{"compound": "Ta-Fe compound Ta5Fe", "space_group": "P4/mmm", "method": "HSEsol", "computed band gap E_g [eV]": 0.0}
{"compound": "CuPt-ordered GaAs0.5Sb0.5", "space_group": "R3m", "measured": "GaAs0.5Sb0.5 (alloy, F-43m): band gap 0.81 eV", "method": "vdW-DF2", "computed band gap E_g [eV]": 0.0}
{"compound": "MgZr3N", "space_group": "Pmmm", "system": "-1.2% biaxial strain in the (100) plane", "method": "HISS", "computed band gap E_g [eV]": 0.0}
{"compound": "ordered SrSe0.8Te0.2", "space_group": "Immm", "system": "under uniaxial strain of +3.6% in the [001] direction", "method": "r²SCAN0", "computed band gap E_g [eV]": 3.6}
{"compound": "Sn2GeSi2C", "space_group": "Cm", "method": "PBEsol", "computed band gap E_g [eV]": 0.0}
{"compound": "ordered CuGaSe0.5Te1.5", "space_group": "C2", "system": "(001) in-plane biaxial strain of -1.2%", "method": "PBEsol", "computed band gap E_g [eV]": 0.3}
{"compound": "4H(a)-TaSe2", "system": "ε_biax = -3% in the (0001) plane, all other strains zero", "measured": "unstrained TaSe2 (2H, P63/mmc): band gap 0 eV (a metal, no gap)", "method": "mBEEF", "computed band gap E_g [eV]": 0.0}
{"compound": "Pd-Ga compound Pd2Ga3", "space_group": "P-3m1", "method": "HSE06", "computed band gap E_g [eV]": 0.0}